Formula, Space group, Case, Functional, Remark, Result
trigonal Lu₂Ge₂O₅, No. 164, at 3 gigapascals, DFT (PBEsol), -, average volume per atom 13.4 Å³/atom
MgGeO2, Amm2, at 10 GPa, DFT (LDA), -, average volume per atom 10.4 Å³/atom
Sc3GaO6, R3, on the lattice of In3GaO6, DFT (PBE), -, calculated bandgap 3.82 eV
tetragonal Pt₂Ni₂GeSi₃, No. 99, -, DFT (LDA), -, N(E) within ~0.2 eV of EF 0.275 states/eV per atom
tetragonal Hf₃ZrO₈, No. 111, -, DFT (PBE), -, average volume per atom 11.4 Å³/atom
WGe2, I4/mmm, -, PET-MAD-S 1.6 (machine-learned potential), -, lowest q = 0 optical phonon frequency ν_opt (minus sign if imaginary) 168.1 cm-1
monoclinic Sc₃YAl₂N₆, No. 12, -, DFT (PBE), doubtful: it includes the strain energy of another functional's geometry, formation energy from the elements -1.48 eV per atom
ScGe2SbSe5, P3m1, +1.5% uniaxial strain along [1-100], rev-vdW-DF2, -, cell parameter a 4.002 Å; lattice parameter c 15.92 Å; D_calc 5.367 g/cm3; ⟨dNN⟩ 2.726 Å; shortest Ge nearest-neighbour distance 2.721 Å; maximum first-shell bond length around germanium 2.954 Å
tetragonal Fe₆PtNi, No. 123, -, SCAN, -, magnetization M 2.27 μB per atom
orthorhombic PdNiSn₂, No. 31, -, MACE-MPA-0 (machine-learned potential), -, lowest q = 0 optical phonon frequency ν_opt (minus sign if imaginary) 63.41 cm-1
trigonal PbSi₇C₈, No. 156, at 5 gigapascals, PET-OMat-S (machine-learned potential), without LO-TO splitting, highest optical phonon frequency at Γ 920 cm-1
cubic BSb, -, -, DFT (PBE), without LO-TO splitting, highest optical phonon frequency at Γ 582 cm-1